First-principles data

Calculations on the reaction Te (adatom) + P (top layer) → Te (top layer) + P (adatom) (incorporation of an adatom) on clean GaP(110) (1.25 nm² cell) with r2SCAN+rVV10 (remark: charges from the smooth valence density) yield a Bader charge of the Te atom (as an adatom) of -0.18 e and a Bader charge of the Te atom (in the top layer) of -0.49 e.